3R-ZrCl2 | r2SCAN+rVV10 shifted to the HSE06 gap | α at 589 nm (direct transitions only) 4.6 per μm | photovoltaic efficiency limit of a 0.5 μm film from direct optical transitions 13.4 %
Ag3InF8 (P1, No. 1) | r2SCAN shifted to the HSE06 gap | α at 589 nm (direct transitions only) 11 per μm
AgCuCl6 (P-1, No. 2) | r2SCAN+rVV10 shifted to the HSE06 gap | α at 589 nm (direct transitions only) 3.8 per μm
CsGeH (P2_1/m, No. 11) | r2SCAN+rVV10 shifted to the HSE06 gap | α at 589 nm (direct transitions only) 19 per μm
Ca2N2Se (P-1, No. 2) | r2SCAN shifted to the HSE06 gap | α at 589 nm (direct transitions only) 11 per μm
Bi2TeS5 (Cmcm, No. 63) | r2SCAN+rVV10 shifted to the HSE06 gap | α at 589 nm (direct transitions only) 19 per μm